formula  space group  system  method  remark  result
the reaction W(CH3)Cl5* → WCl5* + CH3* on W(110)  -  -  harmonic transition-state theory on RPBE//rev-vdW-DF2  the path may rise further; the barrier may be far too high, as the path may not begin at the reactant's lowest pose; only an estimate, as no saddle converged  log10 of the forward rate constant in s⁻¹ (200 °C) 13.0; log10 of the forward rate constant in s⁻¹ (300 °C) 13.1; log10 of the forward rate constant in s⁻¹ (400 °C) 13.1; log10 of the backward rate constant in s⁻¹ (300 °C, per site at unit coverages) -13.5
SiH2I2(ads) on C54-TiSi2(111) (Si-term., 8.8 Br/nm² preadsorbed)  -  lateral cell area: 1.36 nm²  rev-vdW-DF2  this method missed its lab check on clean surfaces; the surface itself rearranges; the layer rearranges into a lower form than its reference; a pose with a barely broken bond is lower; an adsorbed state may be short-lived; it may split as it lands; the layer has a lower arrangement that the search missed; the search may have missed a lower arrangement of the layer; may include a further rebuilding of the surface; the layer is metastable; it binds differently on the clean surface  change in adsorption energy from the clean surface (positive if weaker) 0.10 eV
reconstructed α-cristobalite SiO2(101) with NH2, after adsorbing 4.9 HF per nm²  -  reaction HF(g) → HF(surface, split or whole), A = 1.63 nm² per surface cell  RPBE//r²SCAN+rVV10  not checked against measurements; the surface is metastable, as it has a lower form  mean reaction energy (from zero up to this coverage) -0.95 eV; mean reaction energy (from 3.7 per nm² up to this coverage) -0.90 eV
zircon (ZrSiO4)  -  Al_{Si}–H_{i}, charge -1, spin 1/2, about C1 symmetry, nucleus: Zr with 8 O at 2.17 to 2.34 Å and 1 H at 2.49 Å, with the most spin  HSE06  not checked against measurements; this charge is never the stable one  quadrupole coupling eQVzz/h of ⁹¹Zr -59.5 MHz; field-gradient asymmetry η 0.10
bare Co(0001) surface  -  ordered monolayer of the carboxylic acid C12H24O3 (R-COOH → RCOO* + ½ H2, R = 11-hydroxyundecyl), molecular coverage 4.76 nm⁻², 1 per periodic cell  rev-vdW-DF2  not checked against measurements; uncertain by about 0.2 μB  change in the ferromagnetic slab's spin moment on coating 0.0 μB per molecule
Mn/Rh(111) (single adatom, B step, triangular microfacet)  -  -  transition-state theory on PBEsol  the same calculation in r2SCAN+rVV10 missed its lab check on barriers  rate per path of hopping on the terrace (25 °C) 9.6e+09 s⁻¹; rate per path of hopping on the terrace (100 °C) 2.8e+10 s⁻¹; rate per path of hopping on the terrace (250 °C) 9.8e+10 s⁻¹
amorphous indium gallium zinc oxide with an atomic ratio of In:Ga:Zn = 3:1:2  -  O atom (neighbours Ga at 1.81 Å (which has 4 O), Zn at 2.00 Å (4 O), In at 2.22 Å (6 O)), defect-free, melt-quenched sample 5, broadened by 1 eV, energy scale aligned to the experimental peak of ZnO  r²SCAN with a full core hole  such values missed their lab check; a learned potential made the glass  onset of the O K-edge absorption (where the cross-section reaches 0.25 Mb) 531.73 eV; centroid of the O K-edge absorption (over 528 to 548 eV) 538.74 eV; peak energy of the O K-edge absorption (1st of 4 peaks) 533.3 eV; peak energy of the O K-edge absorption (2nd of 4 peaks) 535.3 eV; peak energy of the O K-edge absorption (3rd of 4 peaks) 537.7 eV; peak energy of the O K-edge absorption (4th of 4 peaks) 546.6 eV
the reaction CH3CH2I* → CH3CHI* + H* on Mo(110) precovered with 3.6 PF3 per nm²  -  1.12 nm² cell  harmonic transition-state theory on r²SCAN+rVV10//rev-vdW-DF2  the same calculation in rev-vdW-DF2 missed its lab check on clean surfaces' barriers; the path may rise further; only an estimate, as no saddle converged; further bonds break past the saddle  log10 of the forward rate constant in s⁻¹ (200 °C) -1.1; log10 of the forward rate constant in s⁻¹ (300 °C) 1.6; log10 of the forward rate constant in s⁻¹ (400 °C) 3.5
an O vacancy near the interface of amorphous La2O3 on amorphous SiO2  -  3.3 Å into the amorphous SiO2 from interface 1, at a site bonded to 2 Si  HSE06  one site in one model; this method missed its lab check  effective correlation energy U (charge +1) -0.86 eV; effective correlation energy U (charge 0) 3.99 eV
divanadium nitride (V2N)  P-31m  Li diffusion via vacancies, on the V sublattice, in a pair with one V vacancy  optB86b-vdW on r²SCAN geometries  not checked against measurements; a structure wasn't relaxed in its final electronic state; activation energies built on it missed their lab check  migration barrier (within the (001) plane) 2.92 eV; upper bound on the migration barrier (in all three dimensions) 2.98 eV; top of the highest hop in which the guest moves (above the lowest guest-vacancy pair) 1.41 eV
the reaction SiHCl3* → SiCl3* + H* on Si-terminated CoSi2(111) precovered with 16.1 Si per nm²  -  1.12 nm² cell  RPBE//rev-vdW-DF2  -  energy of the transition state relative to the gas-phase reactant 1.06 eV; energy of the transition state less that on the clean surface, both relative to the gas 0.11 eV
gaseous Ta(CH3)3(PH2)Cl  -  -  ωB97X-D3(BJ)  -  dipole moment 2.05 D
amorphous gallium zinc oxide with an atomic Ga:Zn ratio of 2:1  -  Zn atom (bonded to 4 O; 2.53 Å from the defect) at interstitial H (charge -1; as a hydroxyl; nearest metals Ga at 2.5 Å, Zn at 2.5 Å, Zn at 2.5 Å, Zn at 2.6 Å and Ga at 2.7 Å)  r²SCAN  not checked against measurements; a learned potential made the glass; metals trap two of the electrons; includes a lasting rearrangement of the glass; without the cell's charged background, about 0.2 eV higher per unit of positive charge; with the core hole its sign may differ  initial-state Zn 1s binding-energy shift (relative to its element's mean in the defect-free film) -0.15 eV; initial-state Zn 1s binding-energy shift (relative to the same atom without the defect) 0.07 eV
OsAl  Pm-3m  Ni diffusion via vacancies, substitutional on the Os site, paired with V_Os  r²SCAN  -  Bader charge of Ni (at the transition state) -0.90 e; magnetic moment of Ni (at the transition state) 0 μB; relaxation volume (at the transition state) -0.2 Å³; shortest Ni-Al distance (at the transition state) 2.58 Å; shortest Ni-Os distance (at the transition state) 2.89 Å
decomposition of adsorbed SiClI to adsorbed SiI and adsorbed Cl on silicon-terminated HfSi(210) (indexed with b < c < a)  -  -  optB88-vdW//rev-vdW-DF2  the same calculation in rev-vdW-DF2 missed its lab check  activation barrier from the adsorbed reactant 0.08 eV
Ge(100)-(2×1):H,OH with one of each on every dimer and all OH along the same edge of the row  -  C atom (in C9H17N2Zr; bonded to H, 2 C and Zr; one of 5 alike) of the adsorbed product of the step O-H* + ZrCp(NMe2)3 → O-Zr(C5H5)(NMe2)2* + HNMe2, at a coverage of 0.78/nm²  PBEsol ΔSCF on r²SCAN+rVV10 geometries  its lab check passed, but had no case like this; the product may have lower forms  core-level C 1s binding energy (from the vacuum level of the adsorbate-free surface, calibrated to one measured line) 289.40 eV